MnAu2Ag(100) surface (space group #119), 4.0 Å thick | PBEsol+SOC | net magnetic moment: 1.14 μB per atom
Pb4GeTe5 (space group #79) | HISS | mean electron effective mass: 0.24 electron masses
Ta2NiAl3 (space group #166), aluminum-site silicon (SiAl), sublattice concentration 1/12 | GGA-PBEsol | density of states within about 0.4 eV of the Fermi level: 0.492 states/eV per atom
BaLa2O2(101) surface (space group #139), 4.1 Å thick | vdW-DF3-opt1 (remark: doubtful: it includes the strain energy of another functional's geometry) | surface energy: 0.58 J/m²
Hf2AlB6(10-10) surface (space group #191), 4.6 Å thick | optB88-vdW (remark: doubtful: it includes the strain energy of another functional's geometry) | surface energy: 3.36 J/m²
Cr17SiAl9 (space group #107) | HSE | density of states within about 0.4 eV of the Fermi level: 0.465 states/eV per atom
Ga6NPAs4 (space group #8), neutral gallium vacancy (VGa) (site 4 of 6), supercell size: 36 atoms, reference: pure elements | PET-MAD-S 1.6 (machine-learned potential) | formation energy: 3.30 eV
Ti2In3 (space group #83) | WC | density of states within about 0.4 eV of the Fermi level: 0.695 states/eV per atom
HfFeIrGa (space group F-43m) | GGA-PBEsol | Poisson's ratio (Hill average): 0.301 | longitudinal speed of sound in a polycrystal: 4.972 km/s | transverse speed of sound in a polycrystal: 2.655 km/s | elastic Debye temperature: 363.6 K | mean Fermi velocity: 2.581 10⁵ m/s
ZrIrAs(11-20) surface (space group #187), 10.8 Å thick | LDA | work function: 4.01 eV
YCu4Al2(101) surface (space group #139), 7.9 Å thick | HSE (remark: doubtful) | density of states within about 0.2 eV of the Fermi level: 0.279 states/eV per atom
TiTaPt2Al4 (space group Pmm2) | AM05 | density of states within about 0.4 eV of the Fermi level: 0.682 states/eV per atom